formula; symmetry; case; method; remark; result
Al2NP; R3m; Pb-on-Al substitution (4-fold site), substitution level 1/14; DFT (LDA); -; calculated gap between filled and empty levels 0.000 eV
ordered Ge0.375Si0.625; Amm2; neutral Si vacancy (next to 4 Si), (001)-oriented, in-plane biaxial strain of +4.5%, supercell size 32 atoms; PBEsol0; doubtful: the moment doesn't fit the electron count, so bands are partly filled on this k-mesh; "calculated gap between filled and empty levels 0.000 eV; net spin moment of the cell 1 μB; largest spin moment on one atom 0.131 μB"